{"formula": "niobium selenide (Nb3Se2)", "sg": "I4/mmm", "case": "+3% biaxial strain in the (001) plane, other dimensions held", "xc": "DFT (LDA)", "calculated band gap Eg [eV]": 0.00}
{"formula": "NiAs-type PtSn", "sg": "P63/mmc", "xc": "MS2", "calculated band gap Eg [eV]": 0.00, "measured": "band gap = 0 eV (B8_1, a metal, no gap)"}